{"compound": "alpha-quartz SiO2", "space_group": "P3221", "system": "interstitial Fe, charge +2, spin 2, about C1 symmetry, nucleus: O with 2 Si at 1.67 Å and 1 Fe at 2.01 Å, 2.01 Å from the atom with the most spin, mean of 2 alike", "method": "HSE06 hybrid DFT", "a_iso(¹⁷O) [MHz]": -6.81, "A_dip(¹⁷O) (A∥ = A_iso + 2A_dip) [MHz]": -1.59, "electric quadrupole interaction constant eQV_zz/h of O-17 [MHz]": -4.61, "ηQ": 0.79, "atomic spin population (Voronoi partitioning) [electrons]": 0.056, "s-projected spin magnetization within the atom's PAW sphere [electrons]": 0.003}
{"compound": "β-Si3N4(0001) with 6.0 OH and 6.0 NH per nm²", "system": "etch step (*N)2SiF2 + H2O(g) → (*N)SiF2(OH) + *NH (H2O breaking the Si-N back bond; once the site has reacted with 1 HF; the site also has a dative bond to *NH2), 1.50 nm² cell", "method": "HSE06-D3(BJ)//r2SCAN+rVV10", "remark": "r2SCAN+rVV10 missed its lab check on barriers; the surface is metastable, as it has a lower form", "ΔE‡ relative to the adsorbed reactants [eV]": 1.14, "E(TS) − E(separated reactants) [eV]": 0.36, "Ea,rev (from an intermediate) [eV]": 0.37}
{"compound": "amorphous Ga-Zn oxide (Ga:Zn = 1:1)", "system": "Zn atom (bonded to 4 O at 1.89 to 2.46 Å), defect-free, quenched sample 1", "method": "r2SCAN meta-GGA", "remark": "such values missed their lab check; a learned potential made the glass", "⁶⁷Zn NMR quadrupolar coupling parameter C_Q [MHz]": 43.3, "asymmetry parameter η of the electric field gradient tensor": 0.15}
{"compound": "the gas-phase dissociative electron attachment e⁻ + Sn(SH)4 → Sn(SH)3 + SH⁻", "method": "r2SCAN-D4//ωB97X-D3(BJ)", "remark": "not checked against measurements", "thermodynamic energy threshold E_thr at 0 K [eV]": 0.52}
{"compound": "AlN(0001), with three F for every four top Al atoms", "system": "reaction Al* + F* + Hacac(g) → Al(acac)* + HF(g) at a top Al atom (originally bonded to 3 N and 3 F), simulation cell with a 1.33 nm² cross-section parallel to the surface", "method": "ωB97M-V//r2SCAN+rVV10", "remark": "not checked against measurements; the polar slab has an unscreened field", "energy change on ligand uptake [eV]": -2.20}
{"compound": "(111) surface of rhodium with one adatom", "system": "reaction RhCl2(PMe3)* + PMe3(g) → RhCl2(PMe3)2* at the added Rh atom (originally bonded to 3 Rh), simulation cell with a 1.55 nm² cross-section parallel to the surface", "method": "RPBE//r2SCAN+rVV10", "remark": "not checked against measurements; a state may be metastable; its electronic state is in doubt; r2SCAN+rVV10's magnetism here may be an artefact", "energy change on ligand uptake [eV]": -0.53}
{"compound": "ZnGaInO₄", "space_group": "P2/m, No. 10", "system": "Sn(In)-v(O) associate, cation-ordered cell, In site with 6 O neighbours (mean In–O 2.19 Å), O site with 1 Ga + 3 In neighbours (mean 2.15 Å), total moment 0 μB at q = +3 and 1 μB at q = +2, metastable configuration at q = +2", "method": "DD-r2SCAN", "remark": "one charge is never the lowest (negative U); the pair isn't bound at some charges; from an extrapolated curve; such values missed their lab check", "Franck–Condon shift dFC in charge state +2, from the geometry of charge state +3 [eV]": 1.01}
{"compound": "AlNi₈Lu₃", "space_group": "P6₃/mmc, No. 194", "system": "structure optimized with r2SCAN", "method": "LAK", "Sharvin conductance per unit area through the (0001) plane [×10¹⁵ S/m²]": 0.486, "Sharvin conductance per unit area through the (10-10) plane [×10¹⁵ S/m²]": 0.312, "Sharvin conductance per unit area through the (11-20) plane [×10¹⁵ S/m²]": 0.316, "Sharvin conductance per unit area through the (10-11) plane [×10¹⁵ S/m²]": 0.343}
{"compound": "Si-doped wurtzite GaN with Si on 12.5% of cation sites and charge-compensating vacancies on 4.17% of cation sites", "system": "zero stress, one Ga₄₀Si₆N₄₈ special quasirandom structure (SQS)", "method": "r2SCAN+rVV10", "density ρ [g/cm3]": 5.717, "effective polar phonon frequency (⊥ c) [cm⁻¹]": 563, "effective polar phonon frequency along c [cm⁻¹]": 538}
{"compound": "O vacancy decorated with 2 H atoms near the amorphous HfO₂/amorphous In₃GaZn₂O₈ interface", "system": "z = 0.0 Å into amorphous HfO₂, with z = 0 at interface 2", "method": "HSE06 hybrid DFT", "remark": "one site in one model; includes a wider rearrangement of the stack; a lower structure may be missing; the passivant doesn't stay bonded at the defect; a nearby site is lower; a lower state of another sort isn't counted; not checked against measurements", "energy required to remove 2 H as free atoms, with EF at the VBM of amorphous In₃GaZn₂O₈ [eV]": 9.74, "binding energy against dissociation into 2 free H atoms (positive = bound), at EF = EV + Eg/2 of amorphous In₃GaZn₂O₈ [eV]": 7.48, "energy released on binding 2 free H atoms, for EF = E_CBM of amorphous In₃GaZn₂O₈ [eV]": 5.22}
{"compound": "surface step MoO₂Br₂* + SiCl₃* → MoO₂Br* + SiBrCl₃* on the silicon-terminated (112) face of tetragonal MoSi₂", "method": "optB88-vdW//rev-vdW-DF2", "remark": "this method puts whole depositions too far uphill; the surface itself rearranges", "ΔrE for separately adsorbed species [eV]": 0.53}
{"compound": "monoclinic HfO2", "space_group": "P21/c", "system": "La on Hf's site, charge +1, spin 1, about C1 symmetry, nucleus: La with 7 O at 2.31 to 2.42 Å, part of the defect, 2.34 Å from the atom with the most spin", "method": "PBEsol on HSE06 geometries", "remark": "a lower, rearranged state exists", "atomic spin population (Voronoi partitioning) [electrons]": 0.046}
{"compound": "N DB with three Ga back bonds near the HfO₂/(0001) GaN interface", "system": "at a depth of 1.3 Å in GaN, measured from interface 2 between its N face (000-1) and HfO₂", "method": "TASK", "remark": "one site in one model; a metastable level in HSE06; the defect moves or rebonds away from this site; the same calculation in HSE06 failed its lab check on Si and SiC", "ε(+1/0) − E_VBM, GaN [eV]": 0.85}
{"compound": "N₂H₄* → 2 NH₂* on NH-precovered Ir(111) (7.8 NH/nm²)", "system": "1.03 nm² of surface per periodic cell", "method": "harmonic transition-state theory on RPBE//rev-vdW-DF2", "remark": "the layer rearranges into a higher form than its reference, and a lower one may exist; the barrier may be too high, as the path starts above the reactants' lowest state; the reactant is unbound in this method, so this means little", "log10 k_fwd (s⁻¹) at 200 °C": 4.7, "log10 k_fwd (s⁻¹) at 300 °C": 6.0, "log10 k_fwd (s⁻¹) at 400 °C": 6.9}
{"compound": "a-InGaZnO (In:Ga:Zn = 2:1:3)", "system": "Zn atom (neighbours O at 2.01, 2.01, 2.05 and 2.07 Å; H at 1.69 Å; nearest metal Ga at 2.86 Å; 1.69 Å from the defect) at interstitial H (charge 0; as H on metal; nearest metals Zn at 1.7 Å, Zn at 1.7 Å, Zn at 2.6 Å, Zn at 2.8 Å and Zn at 3.1 Å)", "method": "HSE06 on r2SCAN geometries", "remark": "a learned potential made the glass; the isotropic part lacks core polarization; this form is never the stable one in HSE06", "⁶⁷Zn isotropic hf coupling [MHz]": -52.1, "⁶⁷Zn hyperfine coupling Axx (smallest-magnitude principal value) [MHz]": -33.2, "intermediate-magnitude principal value of the ⁶⁷Zn hyperfine tensor [MHz]": -55.4, "largest-magnitude ⁶⁷Zn A-tensor principal component [MHz]": -67.8}
{"compound": "diamond cubic Si", "space_group": "Fd-3m", "system": "interstitial C next to interstitial H, charge -1, atom: Si with 1 C at 1.88 Å and 2 Si at 2.30 to 2.31 Å, 1.9 Å from the defect", "method": "PBEsol ΔSCF on r2SCAN geometries", "remark": "such values missed their lab check; one k-point can split like atoms by about 0.3 eV; the frozen core may make Si's shifts 10 to 20% too large", "Si 2p binding energy shift with respect to the pristine bulk [eV]": -0.82}